Computed values

According to HSE06, a neutral Zr-on-Ge antisite (site 1 of 3) in ZrNi6Ge6 [P-31m] (39-atom cell) has a density of electronic states g(E) within roughly 0.4 eV on either side of the Fermi level of 0.419 states/eV per atom.
According to r²SCAN, a neutral platinum monovacancy (V$_\text{Pt}$) in Cu$_4$NbPt [No. 216] (cell size N$_{atoms}$ = 24) (remark: doubtful: the average over energy may be far from the value at the Fermi level itself, and can even change the other way) has a density of electronic states g(E) within roughly 0.4 eV on either side of the Fermi level of 0.500 states/eV per atom.
At the HSE06 level, molybdenum replacing tungsten (Mo$_\text{W}$) in CrO$_4$W [No. 65] (1 in every 4 substituted) (remark: not the ground state; doubtful: the cells may differ in a second way, such as a distortion that only some of them made, so their differences needn't come from the stated change) shows a density of electronic states g(E) within roughly 0.4 eV on either side of the Fermi level of 0.008 states/eV per atom and a cell spin magnetic moment of 14 Bohr magnetons.
According to HSE03, InMg$_2$PtSr [No. 107] has a density of electronic states g(E) within roughly 0.4 eV on either side of the Fermi level of 0.474 states/eV per atom.
According to PBEsol, lithium replacing nickel (Li$_\text{Ni}$) (next to 4 Fe, 6 Ni and 2 Pd) in Fe$_2$Ni$_3$PdPt$_2$ [No. 99] (1 in every 12 substituted) has a density of electronic states g(E) within roughly 0.4 eV on either side of the Fermi level of 0.937 states/eV per atom, a spin polarization near the Fermi level of -56.10 %, a cell spin magnetic moment of 35.68 Bohr magnetons and a highest spin moment of any atom of 3.125 Bohr magnetons.
At the rMS-RPBEl level, scandium replacing niobium (Sc$_\text{Nb}$) in 2H-niobium(IV) sulfide (12.5% Sc doping) (remark: doubtful: the cells may differ in a second way, such as a distortion that only some of them made, so their differences needn't come from the stated change) shows a density of electronic states g(E) within roughly 0.4 eV on either side of the Fermi level of 0.536 states/eV per atom.
At the HSE06 level, Cr2B [I4/mcm] shows a density of electronic states g(E) within roughly 0.4 eV on either side of the Fermi level of 0.426 states/eV per atom.
According to HSE06, gallium replacing mercury (Ga$_\text{Hg}$) in Ba$_2$Hg [No. 139] (1 in every 9 substituted) has a density of electronic states g(E) within roughly 0.4 eV on either side of the Fermi level of 0.797 states/eV per atom.
According to HSE06, neutral hydrogen at an interstitial site (H$_\text{i}$) in HfSbY [No. 129] (cell size N$_{atoms}$ = 24) has a density of electronic states g(E) within roughly 0.4 eV on either side of the Fermi level of 0.562 states/eV per atom.
According to HSE06, Co$_2$La$_3$Sn$_7$ [No. 10] has a density of electronic states g(E) within roughly 0.4 eV on either side of the Fermi level of 0.476 states/eV per atom.
According to HSE06, Nb substituting for Zr in ZrIn2Ga [P4/mmm] (1 in 8) has a density of electronic states g(E) within roughly 0.4 eV on either side of the Fermi level of 0.353 states/eV per atom.
According to PBEsol, C$_3$Ge$_8$Si$_5$ [No. 8] has a density of electronic states g(E) within roughly 0.4 eV on either side of the Fermi level of 0.157 states/eV per atom.
According to optPBE-vdW, Nb substituting for Ti in TiCo2Al [P4/mmm] (1 in 8) has a density of electronic states g(E) within roughly 0.4 eV on either side of the Fermi level of 0.726 states/eV per atom, a spin polarization near the Fermi level of 20.56 %, a cell spin magnetic moment of 7.424 Bohr magnetons and a highest spin moment of any atom of 0.546 Bohr magnetons.
According to HSE06, hafnium replacing titanium (Hf$_\text{Ti}$) in RhTiZn [No. 164] (1 in every 12 substituted) has a density of electronic states g(E) within roughly 0.4 eV on either side of the Fermi level of 0.393 states/eV per atom.
According to HSEsol, niobium replacing titanium (Nb$_\text{Ti}$) in Hf$_3$Sb$_3$Ti$_2$ [No. 193] (25% Nb doping) has a density of electronic states g(E) within roughly 0.4 eV on either side of the Fermi level of 0.621 states/eV per atom.
At the PBEsol level, As$_2$BiPd$_{12}$Sn [No. 10] shows a density of electronic states g(E) within roughly 0.4 eV on either side of the Fermi level of 0.582 states/eV per atom.
At the MGGAC level, lanthanum replacing niobium (La$_\text{Nb}$) in A15 AuNb$_3$ (16.7% La doping) shows a density of electronic states g(E) within roughly 0.4 eV on either side of the Fermi level of 0.918 states/eV per atom.
According to r2SCAN+SOC, B$_{18}$SbY$_8$ [No. 15] (two solute atoms far from each other) has a density of electronic states g(E) within roughly 0.4 eV on either side of the Fermi level of 0.248 states/eV per atom.
According to LDA, Te$_4$TiZr [No. 10] has a density of electronic states g(E) within roughly 0.4 eV on either side of the Fermi level of 0.451 states/eV per atom.
According to HSEsol, CoGeSi [No. 216] has a density of electronic states g(E) within roughly 0.4 eV on either side of the Fermi level of 0.249 states/eV per atom.
At the HISS level, a neutral scandium antisite on the antimony site (Sc$_\text{Sb}$) in C$_2$SbSc$_3$ [No. 194] (cell size N$_{atoms}$ = 36) shows a density of electronic states g(E) within roughly 0.4 eV on either side of the Fermi level of 0.271 states/eV per atom.
According to r²SCAN, B substituting for C in Zr6InC [R-3] (1 in 4) (remark: doubtful: the average over energy may be far from the value at the Fermi level itself, and can even change the other way) has a density of electronic states g(E) within roughly 0.4 eV on either side of the Fermi level of 0.889 states/eV per atom.
According to LDA+SOC, magnesium replacing aluminum (Mg$_\text{Al}$) (next to 4 N) in Al$_3$AsN$_2$ [No. 186] (1 in every 24 substituted) has a density of electronic states g(E) within roughly 0.4 eV on either side of the Fermi level of 0.111 states/eV per atom.
According to AM05, ZrWN [P4/nmm] has a density of electronic states g(E) within roughly 0.4 eV on either side of the Fermi level of 0.894 states/eV per atom.
At the PBEsol level, Co substituting for Al in B2 NiAl [Pm-3m] (1 in 16) shows a density of electronic states g(E) within roughly 0.4 eV on either side of the Fermi level of 0.550 states/eV per atom, a spin polarization near the Fermi level of -12.07 %, a cell spin magnetic moment of 0.783 Bohr magnetons and a highest spin moment of any atom of 0.944 Bohr magnetons.
According to PBEsol, Al substituting for Ge in Mn3GeC [R-3m] (1 in 7) has a density of electronic states g(E) within roughly 0.4 eV on either side of the Fermi level of 0.755 states/eV per atom, a spin polarization near the Fermi level of -26.56 %, a cell spin magnetic moment of 20.35 Bohr magnetons and a highest spin moment of any atom of 0.938 Bohr magnetons.
According to HSE06, zirconium replacing calcium (Zr$_\text{Ca}$) in CaGe$_2$MgNi [No. 119] (1 in every 5 substituted) has a density of electronic states g(E) within roughly 0.4 eV on either side of the Fermi level of 0.234 states/eV per atom.
At the r2SCAN+rVV10 level, a neutral magnesium antisite on the tin site (Mg$_\text{Sn}$) in Mg$_3$SnZn$_2$ [No. 123] (cell size N$_{atoms}$ = 54) shows a density of electronic states g(E) within roughly 0.4 eV on either side of the Fermi level of 0.326 states/eV per atom.
According to SOGGA11, Au$_8$CdCu$_5$Zn$_2$ [No. 8] (two solute atoms far from each other) has a density of electronic states g(E) within roughly 0.4 eV on either side of the Fermi level of 0.289 states/eV per atom.
According to PBEsol, platinum replacing ruthenium (Pt$_\text{Ru}$) (site 1 of 4) in RhRu$_4$ [No. 164] (12.5% Pt doping) has a density of electronic states g(E) within roughly 0.4 eV on either side of the Fermi level of 1.015 states/eV per atom.
At the r2SCAN+rVV10 level, phosphorus replacing selenium (P$_\text{Se}$) (site 1 of 2) in NbS$_3$SeW [No. 156] (12.5% P doping) (remark: doubtful: the cells may differ in a second way, such as a distortion that only some of them made, so their differences needn't come from the stated change) shows a density of electronic states g(E) within roughly 0.4 eV on either side of the Fermi level of 0.433 states/eV per atom.
At the PBEsol level, lead replacing aluminum (Pb$_\text{Al}$) (site 1 of 2) in Al$_3$CNi$_9$ [No. 123] (16.7% Pb doping) (remark: doubtful: the average over energy may be far from the value at the Fermi level itself, and can even change the other way) shows a density of electronic states g(E) within roughly 0.4 eV on either side of the Fermi level of 0.598 states/eV per atom.